With a mean-field microkinetic model on rev-vdW-DF2 (worse than guessing on published processes), we obtain for Mo thermal ALD on Mo(110) with MoOCl3 as the precursor and SiH(CH3)3 as the co-reactant (doses: 10 Pa for 2 s then 100 Pa for 10 s, with 5 s purges) (remark: this model missed its lab check; saturation is unsure, as dense layers rebuild the surface; no growth of Mo, with solid C favoured; that may be false, as this functional puts deposition too far uphill) a net areal density of Mo atoms added per cycle at 100 °C of 0.00 atoms/nm², a net areal density of Mo atoms added per cycle at 200 °C of 0.00 atoms/nm², a net areal density of Mo atoms added per cycle at 300 °C of 0.00 atoms/nm² and a net areal density of Mo atoms added per cycle at 400 °C of 0.00 atoms/nm².